Simulation summary

With r2SCAN+rVV10, we obtain for the reaction Sb(CH3)3(g) → Sb(CH3)2* + CH3* (dissociative adsorption; Sb(CH3)2 goes to the P atom and CH3 to the In atom) at two bonded surface atoms (bare In and bare P) on pristine (110) facet of InP (1.47 nm² surface cell) (remark: charges from the smooth valence density) a Bader charge of the reacting P atom at the transition state of -0.90 e, a Bader charge of the reacting In atom at the transition state of 0.96 e, a Bader charge of the reacting Sb atom at the transition state of 1.09 e and a Bader charge of the reacting C atom at the transition state of -0.27 e.